DFT results

Within r2SCAN, calcium samarium platinum hydride (Ca4Sm6Pt6H) (space group P-31m, No. 162) (nonmagnetic calculation) is found to have an atomic volume of 23.1 Å3/atom.